Calculated properties

formula	case	functional	remark	minimum Sb–Cl distance between central atom and ligand [Å]	longest Sb(center)–Cl(ligand) distance [Å]	Sb-N internuclear distance [Å]	angle Cl-Sb-Cl [°]	θ_min(Cl–Sb–N) [°]	largest ∠Cl–Sb–N [°]
gaseous SbCl2(NEt2)⁺	doublet, cation of: dichloro(diethylamido)antimony	ωB97X-D3(BJ)	the ion is at best metastable	2.291	2.299	2.170	98	90	93